Simulation summary

the aqueous reaction HBr + Ga(OH)2(PH2)(H2O) → PH3 + GaBr(OH)2(H2O), undissociated molecules at 1 mol/L in pure water, no explicit solvent; r2SCAN-D4/SMD//B3LYP-D4 (remark: checked against only a few measurements); Gibbs energy of reaction at 25 °C -89.6 kJ/mol
formation of NH3 and Si(ONH2)(NHSiH3)3 from NH2OH and Si(NH2)(NHSiH3)3 in aqueous solution, 1 mol dm⁻³ in pure water, undissociated forms, no explicit solvent; ωB97M-V/SMD//B3LYP-D4 (remark: checked against only a few measurements); Gibbs energy of reaction at 25 °C -39.7 kJ/mol; electronic energy of reaction -43.1 kJ/mol
the aqueous reaction H2O2 + Zr(OH)3(OHf(OH)3) → Hf(OH)3(OOH) + Zr(OH)4, undissociated molecules at 1 mol/L in pure water, no explicit solvent; PBE0-D3(BJ)/SMD//B3LYP-D4 (remark: checked against only a few measurements); Gibbs energy of reaction at 25 °C 6.7 kJ/mol
formation of SiF4 and H2 from HF and SiHF3 in aqueous solution, 1 mol dm⁻³ in pure water, undissociated forms, no explicit solvent; LC-ωPBE-D3(BJ)/SMD//B3LYP-D4 (remark: checked against only a few measurements; the continuum hydrates HF too weakly); Gibbs energy of reaction at 25 °C -90.4 kJ/mol
the aqueous reaction Si(OH)(CH3)2(OSiH3) + HF → SiF(OH)(CH3)2 + SiH3(OH), undissociated molecules at 1 mol/L in pure water, no explicit solvent; LC-ωPBE-D3(BJ)/SMD//B3LYP-D4 (remark: checked against only a few measurements; the continuum hydrates HF too weakly); Gibbs energy of reaction at 25 °C -32.8 kJ/mol
the aqueous reaction HF + Si(OH)(NH2)2(N(SiH3)2) → SiF(OH)(NH2)2 + SiH3(NHSiH3), undissociated molecules at 1 mol/L in pure water, no explicit solvent; DLPNO-CCSD(T)/CBS//B3LYP-D4 plus ωB97M-V/SMD solvation (remark: checked against only a few measurements; the continuum hydrates HF too weakly); Gibbs energy of reaction at 25 °C -81.9 kJ/mol
formation of Si(OH)2(CH3)(SiH3) and H2O from SiH(OH)(CH3)(SiH3) and H2O2 in aqueous solution, 1 mol dm⁻³ in pure water, undissociated forms, no explicit solvent; DLPNO-CCSD(T)/CBS//B3LYP-D4 plus ωB97M-V/SMD solvation (remark: checked against only a few measurements); Gibbs energy of reaction at 25 °C -452.4 kJ/mol
formation of Si(OH)3(NH2) and SiH4 from NH3 and Si(OH)3(SiH3) in aqueous solution, 1 mol dm⁻³ in pure water, undissociated forms, no explicit solvent; LC-ωPBE-D3(BJ)/SMD//B3LYP-D4 (remark: checked against only a few measurements); Gibbs energy of reaction at 25 °C -74.8 kJ/mol
formation of CH3COOH and SiHF(SiH3)(OSiH3) from CH3C(O)OOH and SiHF(SiH3)2 in aqueous solution, 1 mol dm⁻³ in pure water, undissociated forms, no explicit solvent; ωB97M-V/C-PCM//B3LYP-D4 (remark: checked against only a few measurements); Gibbs energy of reaction at 25 °C -531.2 kJ/mol
formation of SiF(CH3)3 and SiH3(NH2) from Si(CH3)3(NHSiH3) and HF in aqueous solution, 1 mol dm⁻³ in pure water, undissociated forms, no explicit solvent; PBE0-D3(BJ)/SMD//B3LYP-D4 (remark: checked against only a few measurements; the continuum hydrates HF too weakly); Gibbs energy of reaction at 25 °C -78.3 kJ/mol
formation of P(O)(OH)2(OIn(OH)2(H2O)) and SbH3 from H3PO4 and In(OH)2(SbH2)(H2O) in water, 1 mol dm⁻³ in pure water, undissociated forms, no explicit solvent; DLPNO-CCSD(T)/CBS//B3LYP-D4 plus ωB97M-V/SMD solvation (remark: checked against only a few measurements); Gibbs energy of reaction at 25 °C 10.4 kJ/mol
formation of Ti(OH)3(OOH) and Ti(OH)3(NH2) from H2O2 and Ti(OH)3(NHTi(OH)3) in an aqueous medium, 1 mol dm⁻³ in pure water, undissociated forms, no explicit solvent; ωB97M-V/C-PCM//B3LYP-D4 (remark: checked against only a few measurements); Gibbs energy of reaction at 25 °C -84.4 kJ/mol
formation of Si(CH3)(NH2)2(OP(O)(OH)2) and SiH3(NH2) from Si(CH3)(NH2)2(NHSiH3) and H3PO4 in water, 1 mol dm⁻³ in pure water, undissociated forms, no explicit solvent; PBE0-D3(BJ)/SMD//B3LYP-D4 (remark: checked against only a few measurements); Gibbs energy of reaction at 25 °C -77.9 kJ/mol
formation of H2O and GeH3(OH) from H2O2 and GeH4 in aqueous solution, 1 mol dm⁻³ in pure water, undissociated forms, no explicit solvent; DLPNO-CCSD(T)/CBS//B3LYP-D4 plus ωB97M-V/SMD solvation (remark: checked against only a few measurements); Gibbs energy of reaction at 25 °C -365.7 kJ/mol
formation of AsH2Br and GaBr(OH)2(H2O) from Br2 and Ga(OH)2(AsH2)(H2O) in aqueous solution, 1 mol dm⁻³ in pure water, undissociated forms, no explicit solvent; PBE0-D3(BJ)/SMD//B3LYP-D4 (remark: checked against only a few measurements); Gibbs energy of reaction at 25 °C -214.9 kJ/mol
formation of NH3 and GaFCl2(H2O) from HF and GaCl2(NH2)(H2O) in aqueous solution, 1 mol dm⁻³ in pure water, undissociated forms, no explicit solvent; DLPNO-CCSD(T)/CBS//B3LYP-D4 plus ωB97M-V/SMD solvation (remark: checked against only a few measurements; the continuum hydrates HF too weakly); Gibbs energy of reaction at 25 °C 20.2 kJ/mol